Computed values

compound  space group  system  theory  remark  result
SrPdSi  P213, cubic  -  vdW-DF  -  density of states N(E) averaged over approximately EF ± 0.4 eV 0.311 states/eV per atom
TaRh3Co3Al  Amm2  -  r2SCAN+rVV10  -  density of states N(E) averaged over approximately EF ± 0.4 eV 0.940 states/eV per atom
AgZn4  C2/m, monoclinic  neutral Zn_Ag, 30-atom cell  DFT-PBEsol  -  density of states N(E) averaged over approximately EF ± 0.4 eV 0.303 states/eV per atom
CaNi2SiAs  I4mm, tetragonal  -  TASK  -  density of states N(E) averaged over approximately EF ± 0.4 eV 0.566 states/eV per atom
Ti4Mo3Al9  P4/mmm  neutral Ti vacancy (site 2 of 3), 32-atom cell  DFT-PBEsol  -  density of states N(E) averaged over approximately EF ± 0.4 eV 0.658 states/eV per atom
NbVMo6  P4/mmm, tetragonal  Re_Mo (site 2 of 3), 1 in 24  DFT-PBEsol  -  density of states N(E) averaged over approximately EF ± 0.4 eV 0.533 states/eV per atom
YNi4In  F-43m, cubic  neutral N_i, 24-atom cell  DFT-PBEsol  -  density of states N(E) averaged over approximately EF ± 0.4 eV 0.773 states/eV per atom
CaZn4Ge3  P4/mmm  neutral O interstitial, 32-atom cell  DFT (r2SCAN)  doubtful  density of states N(E) averaged over approximately EF ± 0.4 eV 0.185 states/eV per atom
TiCuAl5  R3m, rhombohedral  Sn_Al (site 4 of 5), 1 in 20  DFT (LDA)  -  density of states N(E) averaged over approximately EF ± 0.4 eV 0.592 states/eV per atom
PtPd2Ni5Si4  Pm, monoclinic  As_Si (next to 5 Ni, 2 Pd and 2 Pt), 1 in 8  hybrid DFT (HSE06)  -  density of states N(E) averaged over approximately EF ± 0.4 eV 0.138 states/eV per atom
HfTi5Ga6  Immm, orthorhombic  neutral Ti_Ga (next to 4 Ga, 1 Hf and 7 Ti), 36-atom cell  DFT (r2SCAN)  -  density of states N(E) averaged over approximately EF ± 0.4 eV 0.734 states/eV per atom
PtTaNbS4Se2  Cm  -  DFT (LDA)  -  density of states N(E) averaged over approximately EF ± 0.4 eV 0.171 states/eV per atom; ΔH_mix relative to PtNb2S4Se2 (C2/m) and PtTa2S4Se2 (C2/m) -0.218 meV per atom
MgCd3Hf4Pt6  Pm  -  DFT (r2SCAN)  -  density of states N(E) averaged over approximately EF ± 0.4 eV 0.413 states/eV per atom; ΔH_mix relative to Mg2Hf2Pt3 (R3m) and Cd2Hf2Pt3 (R3m) 5.111 meV per atom
Y2HfZrN4  P2/m, monoclinic  -  mBEEF  -  density of states N(E) averaged over approximately EF ± 0.4 eV 0.225 states/eV per atom
Ba3Nb2S7  I4/mmm, tetragonal  -  MS-B86bl  -  density of states N(E) averaged over approximately EF ± 0.4 eV 0.262 states/eV per atom
FeCuGe4  Fmmm, orthorhombic  Cr_Fe, 1 in 4  MS-PBEl  -  density of states N(E) averaged over approximately EF ± 0.4 eV 0.453 states/eV per atom